{"compound": "amorphous SiO2 with 4.1×10¹⁴ OH/cm²", "system": "reaction O-H* + O-Mn(C5H5)* → (O)2Mn* + CpH (later ligand exchange; following O-H* + MnCp2 → O-Mn(C5H5)* + CpH; the grafted Mn is bonded to one O and one OH of the surface), surface cell area 1.45 nm²", "method": "transition-state theory on ωB97M-V//r2SCAN+rVV10", "remark": "r2SCAN+rVV10 missed its lab check on barriers; one patch of a glass that a learned potential made; the products lie above the transition state", "log10 of the rate coefficient for crossing the barrier, in s⁻¹, at 100 °C": 3.3, "log10 of the rate coefficient for crossing the barrier, in s⁻¹, at 200 °C": 5.3, "log10 of the rate coefficient for crossing the barrier, in s⁻¹, at 300 °C": 6.5, "log10 of the rate coefficient for crossing the barrier, in s⁻¹, at 400 °C": 7.4}